Computed values

interfacial diffusion of Nb along the Ti-terminated Rh(111)–TiN(111) coincidence boundary, 16:13 surface unit cells, twist angle 13.9°, in-plane strain in TiN of -0.4% and -0.4%; RPBE (remark: the same calculation in r2SCAN missed its lab check; an idealized interface; metastable, as the host can rebuild around the defect); energy barrier for migration along [-101] of the pair formed by Nb on a Rh site and a Rh vacancy: 1.87 eV; energy barrier for migration along [1-21] of the pair formed by Nb on a Rh site and a Rh vacancy: 1.87 eV